1. bare Cu(111), reaction [C5H7O2]* + Hf(NMe2)4 → NMe2* + [C5H7O2]Hf(NMe2)3* (Hf(NMe2)4 = tetrakis(dimethylamido)hafnium) at a full inhibitor layer of acetylacetone (enol) (bound by Hacac → C5H7O2* + ½ H2; 2.7 per nm²), 1.48 nm² cell: r²SCAN+rVV10 (remark: not checked against measurements; a product has no bond to the surface, and might desorb) reaction energy from the separated reactants to the adsorbed products -1.71 eV
2. reaction CCCC* → 2 C2* on Si-terminated C54-TiSi2(111): rev-vdW-DF2 (remark: not checked against measurements; the surface itself rearranges) reaction energy for separately adsorbed reactants and products 0.14 eV
3. CHC(ads) → C2(ads) + H(ads) on the W(110) surface: optB88-vdW//rev-vdW-DF2 (remark: not checked against measurements) reaction energy for separately adsorbed reactants and products -0.13 eV
4. elementary step cyclo[CCCH₂CH₂CHCHCH₂CH₂]* → cyclo[CCCH₂CH₂CHCHCH₂CH]* + H* on the Ru(0001) surface: rev-vdW-DF2 (remark: not checked against measurements) reaction energy for separately adsorbed reactants and products -0.34 eV
5. Ir(CH₂CHCH₂)(ads) → Ir(CH₂CHCH)(ads) + H(ads) on the Ir(111) surface: rev-vdW-DF2 (remark: this method puts whole depositions too far uphill) reaction energy for separately adsorbed reactants and products 0.27 eV
6. H-covered Co(0001) (1 ML, fcc sites), reaction aniline → C6H6N* + H* (by C-H scission), 0.84 nm² supercell: rev-vdW-DF2//r²SCAN+rVV10 (remark: not checked against measurements) reaction energy from the separated reactants to the adsorbed products 1.61 eV
7. reaction AlH(CH₃)₂Cl* + RuCl₃* → Al(CH₃)₂Cl* + RuHCl₃* on the Al-terminated RuAl(100) surface: RPBE//rev-vdW-DF2 (remark: this method puts whole depositions too far uphill; a bond is so stretched that an adsorbate may be little more than its pieces) reaction energy for separately adsorbed reactants and products -0.48 eV
8. amorphous Al₂O₃ with 7.2×10¹⁴ OH/cm², reaction O-H* + MoO2Cl2 → O-MoO2Cl* + HCl at a full inhibitor layer of hexanethiol (bound by HexSH + OH* → C6H13S* + H2O; 4.5 per nm²), less one molecule per cell,, 1.11 nm² supercell: r²SCAN+rVV10 (remark: not checked against measurements; one patch of a glass that a learned potential made; the separated products may be too high; the slab has a lower form) reaction energy from the separated reactants to the separated products 0.35 eV
9. the reaction CH3F* → CH3* + F* on Si-terminated NiSi2(111): rev-vdW-DF2 (remark: not checked against measurements) reaction energy for separately adsorbed reactants and products -2.71 eV
10. the reaction CH2C(CH2)NC(CH3)NC(CH2)CH2* → CH2C(CH)NC(CH3)NC(CH2)CH2* + H* on Ni-terminated δ-Ni2Si(100) (axes b < a < c): optB88-vdW//rev-vdW-DF2 (remark: not checked against measurements) reaction energy for separately adsorbed reactants and products 0.68 eV
11. otherwise clean Si(001)-2×1, reaction GeH3* → GeH2* + H* (decomposition of an adsorbed fragment; the group's H moves to a surface Si atom that is bonded to its site, and its Ge atom bonds to a surface Si atom that is bonded to its site) at neighbouring atoms of two dimers in one row (Si-GeH3 and Si-H), 2.36 nm² cell: rev-vdW-DF2//r²SCAN+rVV10 (remark: not checked against measurements) reaction energy to the product at the most stable site found -1.02 eV
12. elementary step NHN* → NH* + N* over Mo/N-terminated β-Mo₂N(001): r²SCAN+rVV10//rev-vdW-DF2 (remark: not checked against measurements) reaction energy for separately adsorbed reactants and products -1.29 eV
13. SiH₄* + Cl* → SiH₃* + HCl* step on the (111) surface of NiSi with mixed Ni/Si termination: RPBE//rev-vdW-DF2 (remark: not checked against measurements) reaction energy for separately adsorbed reactants and products 0.62 eV
14. PF₃(ads) → PF₂(ads) + F(ads) on the Rh(111) surface: RPBE//rev-vdW-DF2 (remark: not checked against measurements) reaction energy for separately adsorbed reactants and products 0.61 eV
15. reaction TaH(Cp)* → Ta(Cp)* + H* on Si-terminated TaSi2(10-12): r²SCAN+rVV10//rev-vdW-DF2 (remark: this method puts whole depositions too far uphill) reaction energy for separately adsorbed reactants and products 0.04 eV
16. reaction AlCpCl2* → AlCpCl* + Cl* on Al/Co-terminated CoAl(110): rev-vdW-DF2 (remark: this method puts whole depositions too far uphill) reaction energy for separately adsorbed reactants and products -0.15 eV
17. Mo (110), bare, reaction Ta(NtBu)(NMe2)3 → Ta(NtBu)(NMe2)2* + NMe2* (Ta(NtBu)(NMe2)3 = (tert-butylimido)tris(dimethylamido)tantalum), 1.12 nm² supercell: RPBE//r²SCAN+rVV10 (remark: not checked against measurements) reaction energy from the separated reactants to the adsorbed products -0.53 eV
18. reaction cyclo[CH2CH2CH2CH2CH2]* → cyclo[CH2CH2CH2CH2CH]* + H* on Si-terminated TiSi(210) (axes b < c < a): r²SCAN+rVV10//rev-vdW-DF2 (remark: not checked against measurements) reaction energy for separately adsorbed reactants and products 0.40 eV
19. reaction Al(iPr-amd)I* → Al(iPr-amd)* + I* on Al-terminated θ-CuAl2(001), iPr-amd: N,N'-diisopropylacetamidinate: RPBE//rev-vdW-DF2 (remark: this method puts whole depositions too far uphill) reaction energy for separately adsorbed reactants and products 0.25 eV
20. Si₀.₅Ge₀.₅(100)-(2×1) surface, each dimer atom capped by one Cl, etch step (*Si)2(*SiCl)GeCl → the surface without it + GeCl2(g) (GeCl2 leaving, with its neighbour's Cl), Ge site with initial d(Ge–Cl) = 2.16 Å and d(Ge–Si) = 2.40, 2.41, 2.46 Å, 1.22 nm² supercell: HSE06-D3(BJ)//r²SCAN+rVV10 (remark: r2SCAN+rVV10 missed its lab check on desorption; for the first to leave a perfect terrace; one random arrangement of the alloy; other bonds change too) reaction energy with the separated products as the final state 4.82 eV
21. reaction HCl* → Cl* + H* on Si-terminated tetragonal MoSi2(112) precovered with 8.1 Cl per nm², surface cell area 1.24 nm²: r²SCAN+rVV10//rev-vdW-DF2 (remark: not checked against measurements; the surface itself rearranges; the layer rearranges into a lower form than its reference; the layer has a lower arrangement that the search missed; may include a further rebuilding of the surface) reaction energy for separately adsorbed reactants and products -0.42 eV
22. methylated amorphous SiO₂ as a model for SiOCH, with 2.8 Si–CH₃ nm⁻² and 1.4 OH nm⁻², reaction O-H* + Mo(MeCp)(CO)2(NO) → O-Mo(CO)2(NO)* + MeCpH (Mo(MeCp)(CO)2(NO) = dicarbonyl(methylcyclopentadienyl)(nitrosyl)molybdenum), 1.45 nm² supercell: ωB97M-V//r²SCAN+rVV10 (remark: not checked against measurements; one patch of a glass that a learned potential made; the slab may have a lower form) reaction energy from the separated reactants to the adsorbed products 0.03 eV, reaction energy from the separated reactants to the separated products 1.25 eV, ΔE_rxn (separated reactants → separated products, surface annealed) 1.07 eV, desorption energy of the gaseous by-product 1.22 eV
23. amorphous Si3N4 with 4.3 NH2 and 4.3 NH per nm², reaction N-H* + Hf(OtBu)4 → N-Hf(OtBu)3* + tBuOH (Hf(OtBu)4 = tetrakis(tert-butoxo)hafnium) at a full inhibitor layer of butanal (bound by butanal → C4H8O*; 0.9 per nm²), 1.16 nm² cell: optB88-vdW//r²SCAN+rVV10 (remark: not checked against measurements; its edge-sharing tetrahedra may be unusually reactive; one patch of a glass that a learned potential made; the slab has a lower form) reaction energy from the separated reactants to the adsorbed products -1.63 eV
24. amorphous Ta₂O₅ with 4.7×10¹⁴ OH/cm², reaction AcOH* → AcOH at a full inhibitor layer of acetic acid (bound by AcOH + OH* → C2H3O2* + H2O; 3.9 per nm²), 1.27 nm² supercell: ωB97M-V//r²SCAN+rVV10 (remark: r2SCAN+rVV10 missed its lab check on layers' densities and losses; one patch of a glass that a learned potential made; the slab has a lower form) reaction energy to the adsorbed products 0.30 eV, overall reaction energy to the desorbed, non-interacting products 0.88 eV, desorption energy of the gaseous by-product 0.58 eV